Within r2SCAN+rVV10, a surface Ru atom (bonded to 9 Ru, and to Xe of the adsorbate; level with the adsorbate-free surface's top heavy atom) beside reacted XeF2 (split into Xe (on Ru) and 2 × F (on Ru)) on bare Ru(0001) (coverage 0.99 per nm²) (remark: other products may be lower) is found to have a smallest bonded Ru–Ru distance of 2.58 Å, a maximum bond distance r_max(Ru–Ru) of 2.74 Å and a bond length between surface Ru and adsorbate Xe of 2.93 Å.